| crystal | theory | energy above the quartz form [kJ/mol per T] |
|---|---|---|
| ATO-type SiO2 at 362 K and 4 bar | PBE-D3(BJ) | 8.5 |